First-principles data

Ti-Mo-Ga compound Ti2MoGa (Fm-3m) by HSE → mean density of states in a window of roughly ±0.2 eV centred on EF 0.458 states/eV per atom, ⟨vF⟩ 4.516 10⁵ m/s
Ag-Al compound AgAl3 (P2/c) by LAK → mean density of states in a window of roughly ±0.2 eV centred on EF 0.319 states/eV per atom